Within PET-OMat-S (machine-learned potential), SbAl₃N₂P₂ (#156) is found to have an elastic constant C11 of 137.5 GPa, an elastic constant C12 of 89.06 GPa, an elastic constant C13 of 37.46 GPa, an elastic constant C33 of 183.2 GPa and an elastic constant C44 of 0.11 GPa.
BiNa₂RbHg₃As (#156) was studied in PET-MAD-S 1.6 (machine-learned potential), where its elastic constant C11 equals 26.36 GPa, its elastic constant C12 equals 20.74 GPa, its elastic constant C13 equals 14.89 GPa, its elastic constant C33 equals 25.37 GPa and its elastic constant C44 equals -5.60 GPa.
NaBrF₆ (#166) was studied in PET-MAD-S 1.6 (machine-learned potential) (remark: doubtful: the cell is unstable against strain in DFT), where its elastic constant C11 equals 10.70 GPa, its elastic constant C12 equals 44.01 GPa, its elastic constant C13 equals 20.61 GPa, its elastic constant C33 equals 62.79 GPa and its elastic constant C44 equals 10.32 GPa.
Within DFT (r2SCAN), SrPdBi2O6 (R3) (remark: doubtful: the cell is unstable against strain in DFT) is found to have an elastic constant C11 of 123.7 GPa, an elastic constant C12 of 153.2 GPa, an elastic constant C13 of 74.23 GPa, an elastic constant C33 of 106.3 GPa and an elastic constant C44 of 29.45 GPa.
Within PET-OMat-S (machine-learned potential), CsRb₂MnO₄ (cesium rubidium manganese oxide) (#82) is found to have an elastic constant C11 of 39.93 GPa, an elastic constant C12 of 20.39 GPa, an elastic constant C13 of 25.94 GPa, an elastic constant C33 of 39.52 GPa and an elastic constant C44 of -3.86 GPa.
HfGaIr₂ intermetallic (#225) was studied in CHGNet 0.3.0 (machine-learned potential) (remark: doubtful: the cell is unstable against strain in DFT), where its elastic constant C11 equals 187.6 GPa, its elastic constant C12 equals 214.4 GPa and its elastic constant C44 equals -473.1 GPa.
Within MACE-MPA-0 (machine-learned potential), Nb₅Cr intermetallic (#123) is found to have an elastic constant C11 of 280.4 GPa, an elastic constant C12 of 142.6 GPa, an elastic constant C13 of 126.6 GPa, an elastic constant C33 of 278.1 GPa and an elastic constant C44 of -7.70 GPa.
AgCd5 (I4/mcm) was studied in PET-OMat-S (machine-learned potential) (remark: doubtful: the cell is unstable against strain in DFT), where its elastic constant C11 equals 47.62 GPa, its elastic constant C12 equals 48.02 GPa, its elastic constant C13 equals 35.61 GPa, its elastic constant C33 equals 90.96 GPa and its elastic constant C44 equals 8.59 GPa.